First-principles data

DFT (r2SCAN) predicts that RhIr$_{5}$B$_{4}$ [C2/m, #12] has a number of 4d electrons per rhodium atom in filled states of 8.1, a DOS-weighted average of E − E$_{F}$ over occupied Rh 4d states of -3.81 eV, a number of 5d electrons per iridium atom in filled states of 7.8, a DOS-weighted average of E − E$_{F}$ over occupied Ir 5d states of -4.02 eV, a number of 2p electrons per boron atom in filled states of 2.4 and a DOS-weighted average of E − E$_{F}$ over occupied B 2p states of -5.43 eV.

DFT (r2SCAN) predicts that Ca$_{5}$Rh [C2/m, #12] has a number of 4d electrons per rhodium atom in filled states of 9.1 and a DOS-weighted average of E − E$_{F}$ over occupied Rh 4d states of -1.79 eV.

DFT (r2SCAN) gives Mg$_{2}$AgZn$_{6}$ [C2/m, #12] a number of 4d electrons per silver atom in filled states of 9.9, a DOS-weighted average of E − E$_{F}$ over occupied Ag 4d states of -5.63 eV, a number of 3d electrons per zinc atom in filled states of 10 and a DOS-weighted average of E − E$_{F}$ over occupied Zn 3d states of -7.85 eV.

r²SCAN+rVV10 predicts that C$_{18}$H$_{12}$O$_{6}$Si [P-1, #2] has a number of 1s electrons per hydrogen atom in filled states of 0.7, a mean energy of the filled hydrogen 1s states measured from the valence band edge of -5.10 eV, a number of 3p electrons per silicon atom in filled states of 1.9, a mean energy of the filled silicon 3p states measured from the valence band edge of -3.03 eV, a number of 2p electrons per carbon atom in filled states of 2.7 and a mean energy of the filled carbon 2p states measured from the valence band edge of -4.05 eV.

DFT (r2SCAN) gives La7Rh4Pt [Cm] a number of 5d electrons per platinum atom in filled states of 8.9 and a DOS-weighted average of E − E$_{F}$ over occupied Pt 5d states of -3.84 eV.

DFT (r2SCAN) gives AgIn$_{3}$Sn$_{2}$ [Cmmm, #65] a number of 4d electrons per silver atom in filled states of 9.8, a DOS-weighted average of E − E$_{F}$ over occupied Ag 4d states of -5.21 eV, a number of 5s electrons per indium atom in filled states of 1.4, a DOS-weighted average of E − E$_{F}$ over occupied In 5s states of -4.47 eV, a number of 5p electrons per indium atom in filled states of 1.7 and a DOS-weighted average of E − E$_{F}$ over occupied In 5p states of -3.82 eV.

DFT (r2SCAN) predicts that Ni3AgZn4 [R-3m] has a number of 3d electrons per nickel atom in filled states of 9.1, a DOS-weighted average of E − E$_{F}$ over occupied Ni 3d states of -1.67 eV, a number of 4d electrons per silver atom in filled states of 9.8, a DOS-weighted average of E − E$_{F}$ over occupied Ag 4d states of -5.79 eV, a number of 3d electrons per zinc atom in filled states of 10 and a DOS-weighted average of E − E$_{F}$ over occupied Zn 3d states of -7.52 eV.

r²SCAN+rVV10 predicts that K$_{5}$InBr$_{6}$ [C2/m, #12] has a number of 3p electrons per potassium atom in filled states of 6.0, a mean energy of the filled potassium 3p states measured from the valence band edge of -12.82 eV, a number of 5s electrons per indium atom in filled states of 1.9, a mean energy of the filled indium 5s states measured from the valence band edge of -2.19 eV, a number of 5p electrons per indium atom in filled states of 0.9 and a number of 4p electrons per bromine atom in filled states of 5.7.